{"compound": "CaGeRu", "space_group": "No. 129", "method": "r2SCAN+rVV10", "net magnetic moment μ [Bohr magnetons per atom]": 0.00}
{"compound": "1T-tantalum disulfide", "method": "vdW-DF-cx", "net magnetic moment μ [Bohr magnetons per atom]": 0.00}
{"compound": "strontium hexafluoroplumbate (SrPbF6)", "space_group": "No. 148", "method": "r2SCAN", "net magnetic moment μ [Bohr magnetons per atom]": 0.00}
{"compound": "Cs2F6S", "space_group": "No. 160", "method": "r2SCAN+rVV10", "net magnetic moment μ [Bohr magnetons per atom]": 0.00}